Simulation summary

rev-vdW-DF2 predicts that SiH3N(CH3)2 adsorbed on Co/Si-terminated CoSi(100) precovered with 1.3 iPr-amd per nm² (1.56 nm² cell, iPr-amd: N,N'-diisopropylacetamidinate) (remark: it may split as it lands) has a largest Si-H bond length inside the adsorbate of 1.81 Å.